Computed values

wet-etch step in which aqueous F⁻ breaks the Si-O bond of the SiO$_{2}$ cluster model Si(OH)$_{2}$F-OSiH$_{3}$, no further explicit waters, etchant at 1 mol/L, associative path by ωB97M-V/SMD//B3LYP-D4 (remark: this method missed its lab check; with so few waters the separated reactants lie too high, so the etchant seems too reactive) → electronic energy of the reactant complex relative to the separated reactants -67.9 kJ/mol, electronic energy of the first transition state relative to the separated reactants (Si-F forms) -66.2 kJ/mol, electronic energy of the intermediate relative to the separated reactants (adduct) -119.7 kJ/mol, electronic energy of the second transition state relative to the separated reactants (Si-O breaks) -42.6 kJ/mol, electronic energy of the product complex relative to the separated reactants -68.1 kJ/mol